DFT results

interface of Al0.8125Ga0.1875N with AlN on a (0001) Al0.5Ga0.5N substrate
functional: HSE06 + SOC
CBM of AlN relative to Al0.8125Ga0.1875N: 0.368 eV
theoretical band gap E_g of Al0.8125Ga0.1875N: 4.926 eV
theoretical band gap E_g of AlN: 5.356 eV